Simulation summary

RbAlS2 in Ama2 by DFT (PBEsol) -> lowest optical phonon at the zone centre (negative if imaginary) 27.93 cm⁻¹
Ag3Zr2 in I4/mmm by EAM (force field) (remark: doubtful: it relaxed to a cell whose proportions differ from the given one's by over 8%) -> lowest optical phonon at the zone centre (negative if imaginary) 95.76 cm⁻¹
InNiO3 in R3c by PET-OMat-S (machine-learned potential) -> lowest optical phonon at the zone centre (negative if imaginary) 100.9 cm⁻¹
Mo3TaTi2 in P4mm by EAM (force field) -> lowest optical phonon at the zone centre (negative if imaginary) 94.62 cm⁻¹
AgBa2O4 in I4/mmm by DFT (PBEsol) -> lowest optical phonon at the zone centre (negative if imaginary) 87.49 cm⁻¹
PS2Y3 in P-3m1 by PET-OMat-S (machine-learned potential) -> lowest optical phonon at the zone centre (negative if imaginary) 107.0 cm⁻¹
V5W4Ru in P4/mmm by SevenNet-0 (machine-learned potential) -> lowest optical phonon at the zone centre (negative if imaginary) 34.32 cm⁻¹
Mn2O8SnSr2 in C2/m by PET-OMat-S+D3(BJ) (machine-learned potential) -> lowest optical phonon at the zone centre (negative if imaginary) 138.3 cm⁻¹
Ge2Zn2Zr in Cmcm by PET-OMAD-S (machine-learned potential) -> lowest optical phonon at the zone centre (negative if imaginary) 68.69 cm⁻¹
GaY3Zn2 in P-3m1 by DFT (PBEsol) -> lowest optical phonon at the zone centre (negative if imaginary) 86.32 cm⁻¹
F6PdSr in R-3m by SevenNet-l3i5 (machine-learned potential) -> lowest optical phonon at the zone centre (negative if imaginary) -47.12 cm⁻¹
BeCdSe2 in I-42d by PET-OMat-S (machine-learned potential) -> lowest optical phonon at the zone centre (negative if imaginary) 65.87 cm⁻¹